| formula | space group | system | method | remark | result |
|---|---|---|---|---|---|
| CoCp(CO)2 adsorbed on hydroxylated bixbyite Y2O3(111), with 3.1 bridging OH per nm² | - | coverage 0.52 per nm², intact | RPBE-D3//r2SCAN+rVV10 | not checked against measurements; a bond of the surface opens | energy of adsorption, negative when adsorption is favorable -1.09 eV |
| ZnTe | F-43m | Hf on Zn's site | HSE06 | - | emission bandwidth at 300 K for electron capture by a center of charge +2 0.22 eV |
| neutral Na atom interacting with a neutral Sr atom in vacuum | - | lowest state found, referenced to the free atoms | scalar-relativistic Hartree-Fock | not checked against measurements | pair potential V(r) at r = 3 Å 0.609 eV; pair potential V(r) at r = 3.25 Å 0.285 eV; pair potential V(r) at r = 3.5 Å 0.098 eV |
| gaseous MoCp(NH2) | - | name: amido(cyclopentadienyl)molybdenum | ωB97M-V//ωB97X-D3(BJ) | - | proportion of Mo 4d character in the extra electron's orbital in the optimised anion structure 54 %; proportion of Mo 5s character in the extra electron's orbital in the optimised anion structure 36 %; proportion of H 1s character in the extra electron's orbital in the optimised anion structure 4 %; r_rms (added-electron orbital, anion at its optimized geometry) 2.0 Å |
| an isolated pair of neutral Y and Xe atoms | - | lowest electronic state found, relative to the separate atoms | scalar-relativistic ωB97M-V | not checked against measurements | pair potential V(r) at r = 2.4 Å 2.516 eV; pair potential V(r) at r = 2.6 Å 1.294 eV; pair potential V(r) at r = 2.8 Å 0.683 eV; pair potential V(r) at r = 3 Å 0.376 eV; pair potential V(r) at r = 3.25 Å 0.187 eV; pair potential V(r) at r = 3.5 Å 0.089 eV |
| interstitial H near the Si₃N₄/Si(001) interface | - | Δz = 0.5 Å into Si from interface 1, 1 N bonded in the +1 state, 1 Si in the -1 state | HSE06 | one site in one model; its depth differs with its charge; this method missed its lab check | E(+1/-1) − E_V, with E_V of Si 0.92 eV; (+1/-1) charge transition level below the CBM of Si 0.21 eV; thermodynamic charge-state transition energy (+1/-1) measured from the valence band top of amorphous Si₃N₄ 2.43 eV; E_CBM(a-Si₃N₄) − ε(+1/-1) 2.01 eV |
| bare Cu(110) | - | reaction Hf(NMe2)4 → Hf(NMe2)3* + NMe2* (Hf(NMe2)4 = tetrakis(dimethylamido)hafnium) at a full inhibitor layer of butanethiol (bound by BuSH → C4H9S* + ½ H2; 5.6 per nm²), less one molecule per cell,, 1.08 nm² cell | r2SCAN+rVV10 | not checked against measurements; a surface atom is drawn up, over an unknown barrier; from a constrained structure, not a true saddle; the inhibitors move aside, over an unknown barrier | TS energy relative to separated reactants 2.76 eV; barrier height measured from the adsorbed state 3.56 eV |
| PH₃ on F- and NH-terminated β-Si₃N₄(0001) (6.0 and 6.0 per nm², respectively) | - | molecularly adsorbed at 0.67 per nm² | r2SCAN+rVV10 | - | net charge of the adsorbed species by Bader partitioning 0.05 e; vacuum-level change caused by the adsorbate -0.19 eV |
| a-InGaZnO (In:Ga:Zn = 2:3:1) | - | O atom (bonded to 1 Ga and 2 Zn at 1.84 to 1.97 Å), non-defective cell, melt-quench realization 1 | HSE06 on r2SCAN geometries | such values missed their lab check; a learned potential made the glass | ¹⁷O quadrupole coupling constant (C_Q) 4.87 MHz |
| zirconium cobalt boride (ZrCo₃B₂) | P6/mmm | r2SCAN-optimized geometry | PBEsol | the lattice has imaginary phonons at 295 K in one or more functionals | ρλ along the a axis at constant λ 23.1 ×10⁻¹⁶ Ω m²; ρ₀λ product along c (constant mean free path approximation) 4.55 ×10⁻¹⁶ Ω m²; resistivity × mean free path (constant MFP, based on direction-averaged conductivity) 9.80 ×10⁻¹⁶ Ω m² |
| homogeneous gas reaction SiH₂Cl₂ + CF₃ → SiHCl₂ + CHF₃ (abstraction route) | - | - | transition-state theory with Eckart tunneling on ωB97M-V//ωB97X-D3(BJ) | - | common logarithm of the high-pressure limiting rate coefficient in cm³ molecule⁻¹ s⁻¹ at 100 °C -15.7; common logarithm of the high-pressure limiting rate coefficient in cm³ molecule⁻¹ s⁻¹ at 200 °C -15.2; common logarithm of the high-pressure limiting rate coefficient in cm³ molecule⁻¹ s⁻¹ at 300 °C -14.8; common logarithm of the high-pressure limiting rate coefficient in cm³ molecule⁻¹ s⁻¹ at 400 °C -14.5 |
| amorphous Al2O3 with 7.2 OH per nm² | - | reaction C6H6N* + H* → aniline at a full inhibitor layer of aniline (bound by aniline + OH* → C6H6N* + H2O; 4.5 per nm²), 1.11 nm² cell | transition-state theory on HSE06-D3(BJ)//r2SCAN+rVV10 | r2SCAN+rVV10 missed its lab check on layers' densities and losses; one patch of a glass that a learned potential made; the loss may only thin the layer; the slab has a lower form | log₁₀ of the net reaction rate per surface site (s⁻¹) at 150 °C, side reactions ignored 0.4; log₁₀ of the net reaction rate per surface site (s⁻¹) at 250 °C, side reactions ignored 3.9; log₁₀ of the net reaction rate per surface site (s⁻¹) at 350 °C, side reactions ignored 6.3; log₁₀ of the net reaction rate per surface site (s⁻¹) at 450 °C, side reactions ignored 8.0 |
| HF/MgO(100) (8.5 molecules nm⁻² adsorbed on the clean surface) | - | 1.41 nm² slab cell | r2SCAN+rVV10 | a rebuilt layer, which a real surface needn't reach; from a provisional projection | mean Mg–O back-bond ICOHP on the unmodified surface (bonds that stay intact, surface Mg later lifted and bonded to 3 added F) -1.41 eV; ⟨ICOHP⟩ of intact Mg–O back bonds after modification (lifted surface Mg carrying 3 added F) -1.44 eV |
| gas-phase reaction Si(vinyl)F3 → SiHF3 + C2H2 | - | - | ωB97M-V//PBE0-D3(BJ) | not checked against measurements | molar enthalpy of reaction, Δ_rH_m, at 298 K 190.4 kJ mol⁻¹; Δ_rG (298 K, 1 bar) 150 kJ mol⁻¹; Δ_rG (500 K, 1 bar) 121 kJ mol⁻¹; Δ_rG (700 K, 1 bar) 93 kJ mol⁻¹ |
| MoO₂Cl₂ on CH₃-precovered Mo(110) (3.6 CH₃/nm²) | - | slab cell with a surface area of 1.12 nm² | rev-vdW-DF2 | - | net charge of the adsorbed species by Bader analysis -2.18 e; ΔΦ_ads 0.71 eV; highest harmonic vibrational frequency of the adsorbate 502 cm-1 |
| amorphous InGaZnO4 | - | Ga atom (bonded to 5 O; to 6 O without the defect; 2.54 Å from the defect) at an O vacancy (charge 0; the missing O was bonded to 1 In, 2 Ga and 1 Zn; nearest metals In at 1.6 Å, Zn at 2.0 Å, Ga at 2.3 Å, Ga at 2.5 Å and Ga at 2.8 Å) | HSE06 on r2SCAN geometries | such values missed their lab check; a learned potential made the glass | ⁷¹Ga NMR quadrupolar coupling parameter C_Q -18.0 MHz |
| a-InGaZnO (In:Ga:Zn = 2:1:1) | - | O atom (neighbours Ga at 1.80 Å (which has 3 O), Ga at 2.01 Å (5 O), In at 2.11 Å (6 O); 2.75 Å from the defect) at an O vacancy (charge +1; the missing O was bonded to 2 In and 1 Ga; nearest metals Ga at 1.8 Å, In at 2.1 Å, In at 2.4 Å, In at 2.8 Å and Ga at 3.4 Å) | LAK on r2SCAN geometries | not checked against measurements; a learned potential made the glass; this form is never the stable one in HSE06 | ¹⁷O isotropic hyperfine coupling constant -31.8 MHz; principal ¹⁷O HFCC (smallest in magnitude) -18.7 MHz; ¹⁷O HFC tensor principal value of intermediate magnitude -19.0 MHz; principal ¹⁷O HFCC (largest in magnitude) -57.7 MHz |
| aqueous species MoO₂(C₆H₅O₇)(OH)²⁻ | - | octahedral, singlet, ligand bound by 1 alcohol O and 2 carboxyl O, protonated at carboxyl O; ligand, in any protonation state: citrate | B3LYP-D4/C-PCM with 12 explicit outer waters | - | mean bond length from Mo to the ligand's alcohol O 1.966 Å; mean coordination bond length ⟨Mo–O(carboxyl)⟩ 2.282 Å; average Mo–O distance to the oxo ligands 1.719 Å; average molybdenum–hydroxide bond distance 1.904 Å; number of solute–outer water hydrogen bonds with the solute as donor 1; number of solute–outer water hydrogen bonds with the solute as acceptor 9 |
| iridium | Fm3̄m | Ti solute–vacancy exchange jump into a neighboring Ir site, jump vector (0, 0.5, 0.5) in fractional coordinates, jump length 2.72 Å | PBEsol | not checked against measurements | migration barrier 1.63 eV |
| the gas-phase dissociation Al(EtCp)Me2⁻ (rearranged) → Al(EtCp)Me⁻ (rearranged) + CH3 | - | - | ωB97M-V//ωB97X-D3(BJ) | not checked against measurements; the ion is at best metastable | 0 K dissociation energy 2.10 eV |
| gaseous RuI2(CO)4 | - | name: tetracarbonyldiiodoruthenium | B2GP-PLYP-D3(BJ)//ωB97X-D3(BJ) | not checked against measurements | IE_v 8.46 eV; adiabatic ionization potential with rearrangement of the cation 8.07 eV; AEA to a weakly bound anionic complex of fragments 1.74 eV |
| (100) surface of LiF | - | reaction Li(CO)2* + F* → Li vacancy + LiF(CO)2(g) at a top Li atom (originally bonded to 5 F), 1.18 nm² slab cell | HSE06-D3(BJ)//r2SCAN+rVV10 | not checked against measurements; a state may be metastable | energy to desorb the etch product 2.19 eV |
| the aqueous conversion of [Zn(C7H5O2)(H2O)5]⁺ (octahedral, singlet, ligand bound by 1 carboxyl O) to [Zn(C7H5O2)(H2O)3]⁺ (trigonal bipyramidal, singlet, ligand bound by 2 carboxyl O) | - | balanced by liquid water; ligand, in any protonation state: benzoate | r2SCAN-D4/SMD//B3LYP-D4 with no outer waters | not checked against measurements | change in standard Gibbs free energy at 25 °C 12.5 kJ mol⁻¹ |
| amorphous SiO₂ bearing 4.1 silicon-bound CH₃ groups per square nanometer | - | C atom (bonded to 3 H and Al; one of 3 alike) of intact adsorbed AlMe3, coverage 0.69 × 10¹⁴ cm⁻² | r2SCAN+rVV10 | one small patch, and a learned potential made the glass; at best metastable, as a reacted form is lower | length of the C–H bond 1.10 Å; length of the C–Al bond 1.98 Å; vertical position with respect to the top non-H surface atom prior to adsorption 0.7 Å |